Task: estimate the PBEsol on HSE06 geometries result for Hg at the Al position in AlN (charge +1, spin 1, about Cs symmetry, nucleus: Hg with 4 N at 2.11 to 2.26 Å, part of the defect, 2.26 Å from the atom with the most spin) (remark: the isotropic part lacks core polarization).
Answer: ¹⁹⁹Hg isotropic hyperfine coupling constant A_iso -412 MHz and anisotropic ¹⁹⁹Hg hyperfine constant b (A∥ = a + 2b) -35.4 MHz

Task: estimate the r2SCAN on HSE06 geometries result for Hg at the Mg position in MgO (charge +2, spin 1, about Oh symmetry, nucleus: Hg with 6 O at 2.15 to 2.16 Å, part of the defect and with the most spin) (remark: the isotropic part lacks core polarization).
Answer: ¹⁹⁹Hg isotropic hyperfine coupling constant A_iso -1156 MHz and anisotropic ¹⁹⁹Hg hyperfine constant b (A∥ = a + 2b) 0.00 MHz

Task: estimate the r2SCAN on HSE06 geometries result for substitutional Hg in Ge (at the measured lattice, charge -1, spin 1/2, about Cs symmetry, nucleus: Hg with 4 Ge at 2.50 to 2.59 Å, part of the defect, 2.59 Å from the atom with the most spin) (remark: probably depends on the cell's size; sensitive to the k-mesh; the isotropic part lacks core polarization).
Answer: ¹⁹⁹Hg isotropic hyperfine coupling constant A_iso -321 MHz and anisotropic ¹⁹⁹Hg hyperfine constant b (A∥ = a + 2b) 106 MHz

Task: estimate the PBEsol on HSE06 geometries result for Hg on Ga's site in wurtzite GaN (space group P63mc) (charge 0, spin 1/2, about Cs symmetry, nucleus: Hg with 4 N at 2.17 to 2.32 Å, part of the defect, 2.32 Å from the atom with the most spin) (remark: the isotropic part lacks core polarization).
Answer: ¹⁹⁹Hg isotropic hyperfine coupling constant A_iso -353 MHz and anisotropic ¹⁹⁹Hg hyperfine constant b (A∥ = a + 2b) 71.1 MHz